With HSE06, we obtain for an O vacancy with added 2 F near the interface of amorphous Al2O3 on bixbyite In2O3(001) (4.7 Å into the bixbyite In2O3 from interface 1) (remark: one site in one model; not checked against measurements) a binding energy (positive if bound) relative to 2 separate atoms of interstitial F 7.2 Å into the bixbyite In2O3 (Fermi level at the VBM of bixbyite In2O3) of 4.22 eV and a binding energy (positive if bound) relative to 2 separate atoms of interstitial F 7.2 Å into the bixbyite In2O3 (Fermi level at mid-gap of bixbyite In2O3) of 4.22 eV.